Calculated properties

Within rev-vdW-DF2//r2SCAN+rVV10, the reaction Zr(NH2)3* + F* → Zr vacancy + ZrF(NH2)3(g) at a top Zr atom (originally bonded to 6 F; already out on the surface, 6.4 Å from its lattice site) on fluorinated (1̄11)-oriented slab of monoclinic ZrO₂ with 18.0 × 10¹⁴ fluorine atoms per cm² (reconstructed surface, 1.33 nm² cell) (remark: not checked against measurements; includes a rearrangement of the surface; the surface has many rebuilt forms, and lower ones may exist; the surface is metastable, as it has a lower form) is found to have an E_des of the etch product of 3.52 eV.